First-principles data

Formula, Symmetry, Case, Method, Average DOS within approximately ±0.2 eV of the Fermi level [states/eV per atom]
TaW4S8Se2, Cm, "freestanding sheet, 2 ML", HSE06+D3(BJ), 0.181
VCoGe, Pnma, "(100) surface, 6.0 Å film", DFT (r2SCAN), 0.705